Computed values

Calculations on monoclinic I<sub>2</sub>Pb<sub>3</sub>SSe in P2/m (superlattice period 2 + 2) with PET-MAD-S 1.6 (machine-learned potential) yield a bulk modulus of 17 GPa.
With PBEsol+D3(BJ), we obtain for wurtzite germanium carbide a bulk modulus of 176 GPa.